{"compound": "the aqueous cleavage of the Sn-N bond of Sn(OH)3-NHSn(OH)3 (a cluster model of the oxidised surface of a nitride of Sn) by HCl", "system": "3 further explicit waters, etchant at 1 mol/L, its parts already together, a path on which the metal first binds the new group", "method": "ωB97M-V/SMD//B3LYP-D4", "remark": "this method missed its lab check; includes the metal's uptake of water; the metal may hold too few waters; forms with a further bridge, which can be much lower, were left out", "electronic energy of the intermediate (bond intact, new non-water ligand on the metal) relative to separated reactants [kJ/mol]": -226.5, "relative electronic energy of the product complex (separated reactants set to zero) [kJ/mol]": -238.7}
{"compound": "Mo (molybdenum)", "space_group": "Im-3m", "system": "ordered alloy formed by replacing 1 out of every 16 Mo atoms with Ta, neutral Mo15Ta cell of symmetry Pm-3m", "method": "RPBE", "mean a-axis lattice parameter in terms of the host cell [Å]": 3.185}
{"compound": "amorphous oxide of In and Ga in the atomic ratio 2:1", "system": "O atom (bonded to 2 In and 1 Ga; to 3 In and 1 Ga without the defect; 3.60 Å from the defect) at interstitial H (charge -1; as a hydroxyl; nearest metals In at 2.5 Å, Ga at 2.6 Å, In at 2.6 Å, In at 2.7 Å and In at 3.3 Å)", "method": "LAK on r²SCAN geometries", "remark": "such values missed their lab check; a learned potential made the glass; metals trap two of the electrons, and in HSE06 such forms are almost never as stable as charge +1", "oxygen-17 quadrupolar coupling C_Q [MHz]": 4.03}
{"compound": "α-cristobalite SiO2(101) with 4.9 single silanols per nm²", "system": "reaction O-Ni(C5H5)* + HCOOH → O-Ni(O2CH)* + CpH (co-reactant's ligand exchange; following O-H* + NiCp2 → O-Ni(C5H5)* + CpH; the grafted Ni is bonded to one O of the surface), 1.63 nm² cell", "method": "transition-state theory on r²SCAN+rVV10", "remark": "this method missed its lab check on barriers; a barrierless path may exist; a higher saddle may lie on the way; a spin crossing wasn't calculated; the products lie above the transition state", "log10 of the number of barrier crossings per second per free site from the gas at 1 Torr, 100 °C": 0.3, "log10 of the number of barrier crossings per second per free site from the gas at 1 Torr, 200 °C": 0.2, "log10 of the number of barrier crossings per second per free site from the gas at 1 Torr, 300 °C": 0.2, "log10 of the number of barrier crossings per second per free site from the gas at 1 Torr, 400 °C": 0.2, "log10 of the rate coefficient in s⁻¹ for crossing the barrier out of the adsorbed state at 100 °C": 0.7, "log10 of the rate coefficient in s⁻¹ for crossing the barrier out of the adsorbed state at 200 °C": 3.1}
{"compound": "ZnSnO3 glass", "system": "reaction Zn-O + HF → Zn-F + H-O of one molecule with one Zn-O bond, at one 2.07 Å bond picked for a low transition state, with the attacked Zn bonded to 4 O, and the leaving O to 3 Zn and 1 Sn at angles of 97°, 111° and 125° to the bond", "method": "r²SCAN+rVV10", "remark": "this method missed its lab check on reaction energies; a learned potential made the glass; other bonds change too; the search is unsure in glasses with a metal; the molecule falls apart with no barrier; includes a lasting rearrangement of the glass", "free energy change of the reaction at 25 °C with every gaseous species at 1 bar [eV]": -0.20, "free energy change of the reaction at 400 °C with every gaseous species at 1 bar [eV]": 0.36, "free energy change of the reaction at 900 °C with every gaseous species at 1 bar [eV]": 1.10}
{"compound": "alpha-Al2O3", "space_group": "R-3c", "system": "Ga on Al's site next to interstitial Cu, charge +2, spin 1/2, about C1 symmetry, nucleus: Al with 6 O at 1.81 to 2.00 Å and 1 Cu at 2.24 Å, 2.24 Å from the atom with the most spin", "method": "HSE06", "remark": "the isotropic part lacks core polarization", "smallest-magnitude principal value of the ²⁷Al hyperfine tensor [MHz]": -4.27, "principal ²⁷Al hyperfine coupling of second-largest magnitude [MHz]": -6.73, "largest-magnitude principal value of the ²⁷Al hyperfine tensor [MHz]": -7.32}
{"compound": "amorphous oxide of In and Zn in the atomic ratio 5:1", "system": "In atom (bonded to 4 O at 2.03 to 2.14 Å), defect-free, quenched sample 5", "method": "r²SCAN", "remark": "such values missed their lab check, which had only other elements; a learned potential made the glass", "¹¹⁵In quadrupolar coupling constant C_Q [MHz]": 284, "EFG tensor asymmetry": 0.64}
{"compound": "vacant O site near the interface of the Al2O3/SiO2 stack on the (001) face of Si", "system": "2.6 Å into the amorphous SiO2 from interface 4, the lower (001) face of Si against SiO2, at a site bonded to 2 Si", "method": "r²SCAN", "remark": "one site in one model; shallow levels aren't counted", "stable charge state throughout the Si band gap [e]": 0.00}
{"compound": "2H-tungsten(IV) selenide", "system": "chlorine atom occupying a selenium lattice site (ClSe), net spin 0 μB at charge +1 and 1 μB at charge 0", "method": "HISS", "remark": "such values missed their lab check", "emission linewidth at 0 K for hole capture by the 0 charge state [eV]": 0.22}
{"compound": "the reaction Rh(acac)(cod)* → Rh(acac)* + cod* on Rh(211) precovered with 1.1 acac per nm²", "system": "1.78 nm² cell, acac: acetylacetonate, cod: 1,5-cyclooctadiene", "method": "optB88-vdW//rev-vdW-DF2", "remark": "the same calculation in rev-vdW-DF2 missed its lab check on clean surfaces' barriers; the barrier may be far too high, as the path may not begin at the reactant's lowest pose; close to its periodic image, so may depend on the cell's size; DFT didn't follow the whole path", "reaction barrier measured from the adsorbed reactant [eV]": 1.03, "saddle-point energy with respect to the gaseous reactant [eV]": -2.53}
{"compound": "fluorinated ZnO(10-10) surface of wurtzite, 11.9 F per nm²", "system": "surface Zn atom (bonded to 2 F and O, and to I of the adsorbate; 1.3 Å below the adsorbate-free surface's top heavy atom) beside reacted SiH2I2 (split into FH2ISi (with F from the slab, with no bond to the surface) and I (on Zn)), coverage 0.75 per nm²", "method": "PBEsol ΔSCF on r²SCAN+rVV10 geometries", "remark": "its lab check passed, but had no case like this; the surface is metastable, as it has a lower form; its calibration, in a metal, may not carry over; other products may be lower", "EB(Zn 2p3/2) (adsorbate-free surface E_vac = 0, calibrated to one experimental line) [eV]": 1028.39}
{"compound": "polar orthorhombic hafnium(IV) oxide", "space_group": "Pca2_1", "system": "silicon–silicon complex (SiHf–SiHf), charge -2, C1 symmetry, local vibrational mode: the highest of 7", "method": "r²SCAN", "remark": "its lab check passed, but had no case like this", "vibrational isotope shift Δν in the harmonic approximation with both Si atoms of the complex changed from ²⁸Si to ³⁰Si [cm-1]": -11.9}
{"compound": "Cl/Ge(001)-(2×1)", "system": "neutral Al atom on Ge's site, 1.28 nm² cell", "method": "HSE06-D3(BJ)//r²SCAN+rVV10", "remark": "r2SCAN+rVV10 missed its lab check", "segregation energy from layer 9 to the surface layer, negative if favorable [eV]": -0.82, "energy change on moving the atom from the ninth to the second layer [eV]": 0.10, "third-layer segregation energy between the dimer rows, referenced to the ninth layer, negative if favourable [eV]": -0.20, "segregation energy from the ninth to the third atomic layer (under a dimer row), negative if favourable [eV]": 0.23, "ΔE_seg (L9 → L4, trough site between dimer rows), <0 favourable [eV]": -0.09, "ΔE_seg (L9 → L4, sub-dimer-row site), <0 favourable [eV]": 0.12}
{"compound": "amorphous indium gallium zinc oxide with an atomic ratio of In:Ga:Zn = 10:1:1", "system": "O atom (bonded to 2 In and 1 Ga; 2.59 Å from the defect) at interstitial H (charge -1; as a hydroxyl; nearest metals Zn at 2.5 Å, In at 2.6 Å, In at 2.8 Å, In at 2.9 Å and In at 3.3 Å)", "method": "r²SCAN", "remark": "not checked against measurements; a learned potential made the glass; it may ionize in a larger cell; metals trap two of the electrons, and in HSE06 such forms are almost never as stable as charge +1; without the cell's charged background, about 0.2 eV higher per unit of positive charge; with the core hole its sign may differ", "initial-state ΔBE(O 1s) vs. the O mean in the defect-free film [eV]": 0.07, "defect-induced initial-state shift in the O 1s binding energy of the same atom [eV]": 0.09}
{"compound": "orthorhombic TiSi2 (titanium disilicide)", "space_group": "Fddd", "system": "isolated 1.24 nm thick (111) slab, with a the shortest axis and c the longest, 20 atomic layers, both faces Si-terminated and cut 0.28 Å above the next Si layer, with 4.4 N atoms/nm² adsorbed in an ordered layer on the top face, 300 K, current along [1-10]", "method": "r²SCAN", "remark": "not checked against measurements", "ballistic conductance per width G/W at -0.2 eV relative to the Fermi level [G₀/nm]": 6.97, "ballistic conductance per width G/W at -0.1 eV relative to the Fermi level [G₀/nm]": 6.81, "ballistic conductance per width G/W at +0.1 eV relative to the Fermi level [G₀/nm]": 6.11, "ballistic conductance per width G/W at +0.2 eV relative to the Fermi level [G₀/nm]": 6.15}
{"compound": "one H atom on free-standing monolayer h-BN with a six-atom hole (one ring) whose 6 rim atoms each carry one H", "system": "at the transition state for passing through", "method": "r²SCAN+rVV10", "remark": "a lower path may be missing; changing places with one of the sheet's atoms may be far easier; changing places with one of the sheet's atoms is probably far easier", "vertical distance from the central plane of the sheet [Å]": 0.03, "net Bader charge of hydrogen [e]": -0.03, "local magnetic moment of H (PAW sphere) [μB]": 0.35, "shortest distance from the guest H to the sheet's H [Å]": 1.70, "largest shift in position of a sheet atom [Å]": 0.40, "host-sheet strain energy E_strain [eV]": 0.02}
{"compound": "wurtzite aluminium nitride", "space_group": "P6_3mc", "system": "sulfur–nitrogen complex (S_N–N_i), in its lowest form at each charge", "method": "HSE06", "remark": "it may have changed its form; not checked against measurements", "change in defect formation energy at -2% biaxial strain in the (001) plane for charge state 0 [meV]": 600}
{"compound": "gas-phase GeH4 activation by Ir(acac)(CO) via oxidative addition to form IrH(GeH3)(acac)(CO)", "system": "acac: acetylacetonate", "method": "ωB97X-D3(BJ)", "r_Ge–H (broken bond, product geometry) [Å]": 2.31, "MBO(Ge···H) for the cleaved bond in the product": 0.12, "r(Ir–Ge) for the bond formed in the product [Å]": 2.38, "Ir–Ge Mayer bond order in the product (new bond)": 0.98, "r(Ir–H) for the bond formed in the product [Å]": 1.58, "Ir–H Mayer bond order in the product (new bond)": 0.83}
{"compound": "β-gallium sesquioxide", "system": "carbon–lithium complex (C_O–Li_i), charge 0, spin 1/2, on the O site with 4 Ga at a mean 2.01 Å, about C1 symmetry, nucleus: O with 3 Ga at 1.84 to 1.96 Å, 3.03 Å from the atom with the most spin", "method": "PBEsol on HSE06 geometries", "remark": "this charge is never the stable one", "¹⁷O A_iso [MHz]": -19.2, "uniaxial hyperfine constant b of the oxygen-17 nucleus (A∥ = a + 2b) [MHz]": -5.12, "¹⁷O nuclear quadrupole coupling e²Qq/h [MHz]": 6.65, "spin density integrated over the atom's Voronoi cell [electrons]": 0.032}
{"compound": "amorphous indium gallium zinc oxide with an atomic ratio of In:Ga:Zn = 5:1:6", "system": "O atom (bonded to 2 In, 1 Ga and 1 Zn; 2.50 Å from the defect) at an O vacancy (charge +2; the missing O was bonded to 3 In and 1 Ga; nearest metals In at 2.4 Å, In at 2.5 Å, Ga at 2.6 Å, In at 2.8 Å and Zn at 3.4 Å)", "method": "HSE06 on r²SCAN geometries", "remark": "such values missed their lab check; a learned potential made the glass", "oxygen-17 quadrupolar coupling C_Q [MHz]": 2.78}
{"compound": "cubic W (wolfram)", "space_group": "Pm-3n", "system": "P–vacancy complex, the lowest of the inequivalent W sites", "method": "PBEsol on rescaled r²SCAN geometries", "remark": "not checked against measurements", "log₁₀(N_vac/N_host) for a trapped P fraction of 0.5 at T = 100 °C": -93.4, "log₁₀(N_vac/N_host) for a trapped P fraction of 0.5 at T = 400 °C": -52.2, "log₁₀(N_vac/N_host) for a trapped P fraction of 0.5 at T = 800 °C": -33.1}
{"compound": "tetragonal PbZr0.5Ti0.5O3(001) thin film (space group P4mm) with nickel (001) top and bottom electrodes shorted together", "system": "16 cation planes thick, ending in (Zr,Ti)O2 below and PbO above, ordered alloy, fcc Ni strained to fit the film, single domain, polarized away from the top interface, planes counted from the interface that the polarization points away from", "method": "r²SCAN+rVV10", "remark": "not checked against measurements; an interface reacted", "N(EF) in cation plane 1 [per eV per cation]": 0.089, "N(EF) in cation plane 2 [per eV per cation]": 0.023, "N(EF) in cation plane 3 [per eV per cation]": 0.0028, "N(EF) in cation plane 4 [per eV per cation]": 0.00064, "N(EF) in cation plane 5 [per eV per cation]": 0.00011, "N(EF) in cation plane 6 [per eV per cation]": 2.1e-05}
{"compound": "SiCl2* → SiCl* + Cl* on F-precovered, Si-terminated Mo3Si(110) (14.8 F/nm²)", "system": "1.35 nm² cell", "method": "r²SCAN+rVV10//rev-vdW-DF2", "remark": "the same calculation in rev-vdW-DF2 missed its lab check on clean surfaces' barriers; the surface itself rearranges; the layer rearranges into a higher form than its reference, and a lower one may exist; the layer has a lower arrangement that the search missed; the barrier may be too high, as the path starts above the reactants' lowest state; counts from the reactant's rearranged layer; the top may be too high, as its layer is in a higher form than the reactant's; may include a further rebuilding of the surface; only an estimate, as no saddle converged", "reverse reaction barrier with respect to separately adsorbed products [eV]": 0.95}
{"compound": "WO3(001) (monoclinic phase, bare surface)", "system": "etch step CH3F(g) → CH3 (on 1 O) + F (on 1 W) (CH3F breaking its C-F bond), 1.08 nm² cell", "method": "transition-state theory on HSE06-D3(BJ)//r²SCAN+rVV10", "remark": "not checked against measurements", "log10 of the unimolecular rate constant in s⁻¹ at 600 °C, adsorbed state to transition state": -0.9}